amorphous InGaZnO4 (cooled at 3 K/ps), O atom (neighbours Ga at 1.80 Å (which has 3 O), Ga at 1.83 Å (4 O), Zn at 2.00 Å (4 O); 2.49 Å from the defect) at an O vacancy (charge +1; the missing O was bonded to 3 Ga; nearest metals Ga at 1.8 Å, Ga at 2.0 Å, Ga at 2.4 Å, Ga at 2.8 Å and Zn at 3.4 Å); DFT-r2SCAN (remark: not checked against measurements; a learned potential made the glass; this form is never the stable one in HSE06); isotropic ¹⁷O hyperfine coupling: -36.3 MHz; principal ¹⁷O hyperfine value (smallest in size): -22.7 MHz; principal ¹⁷O hyperfine value (middle in size): -23.4 MHz; principal ¹⁷O hyperfine value (largest in size): -62.9 MHz